First-principles data

RbLiPtF6 in P312, No. 149
functional: HSE06
volume per atom: 16.9 Å^3/atom

RbCdYCl6 in P312, No. 149
functional: r²SCAN
heat of formation: -2.16 eV per atom

SrCu2O2 in I41/amd, +1.5% biaxial strain in the (001) plane, other dimensions held
functional: mBJ
calculated E_g (direct): 2.107 eV
experiment: unstrained SrCu2O2 (tetragonal, I41/amd): band gap = 3.3 eV (direct)

Al2PtPd in P4/mmm
functional: TM
volume per atom: 14.2 Å^3/atom

ErPtBi in F-43m, No. 216, -2% biaxial strain in the (001) plane
functional: r²SCAN
volume per atom: 24.3 Å^3/atom

SrGaAlTe4 in P4/nbm, No. 125
functional: mBEEF
calculated bandgap energy: 1.47 eV

Cs2MgI2Cl2 in I4/mmm, No. 139, -2.25% uniaxial strain along [100], other dimensions held
functional: r2SCAN+D3(BJ)-ATM
ε(0): 8.2

GaTaO4 in Cmmm, No. 65
functional: WC
directionally averaged hole effective mass (harmonic mean): 1.734 m_0

Ra2YSbO6 in Fm-3m, No. 225
functional: r²SCAN
ε(0): 18.4

TaAl3 in P4/mmm
functional: PET-OMat-S (machine-learned potential)
heat of formation: -0.10 eV per atom
experiment: TaAl3 (I4/mmm): formation enthalpy = -26.1 kcal/mol, or -0.283 eV/atom (298 K)

TaVB4 in P6/mmm
functional: LDA
near-Fermi-level density of states (DOS, window half-width ≈ 0.2 eV): 0.378 states/eV per atom

BaTa2As2O11 in R-3m, No. 166
functional: HSE06
calculated bandgap energy: 4.44 eV